Simulation summary

uncovered Cu(111) compared with a SiOCH surrogate, methylated amorphous SiO$_{2}$ carrying 2.8 Si-bound CH$_{3}$ and 1.4 OH per nm², initial uptake of (2,4-dimethylpentadienyl)(ethylcyclopentadienyl)ruthenium after the inhibitor (dimethylamino)trimethylsilane (100 Pa; a layer with a one-molecule gap in each cell wherever it stays, which leaves SiOCH with none), p$_{precursor}$ = 10 Pa; transition-state theory on r²SCAN+rVV10 (no better than guessing on published processes) (remark: this method missed its lab check on sticking probabilities; first steps on ideal surfaces, not a film's selectivity; one patch of a glass that a learned potential made; the slab may have a lower form; this approach missed its lab check on selectivity; uptake on Cu(111) may be too high; uptake on SiOCH may be too low); log10 of the ratio of the uptake rate on Cu(111) to that on SiOCH at 250 °C: 7.9; log10 of the ratio of the uptake rate on Cu(111) to that on SiOCH at 350 °C: 6.2